Calculated properties

| Formula | Space group | Case | Method | Surface energy [J/m²] |
|---|---|---|---|---|
| orthorhombic Ta2Ni2GeSi(110) | Pmc21, no. 26 | 9.8 Å film | MACE-MPA-0 (machine-learned potential) | 2.46 |